Simulation summary

- PtCu3 in Pm-3m, at 9 GPa: PW91 (remark: doubtful) density of states within about 0.2 eV of the Fermi energy 0.429 states/eV per atom, average vF 5.527 10⁵ m/s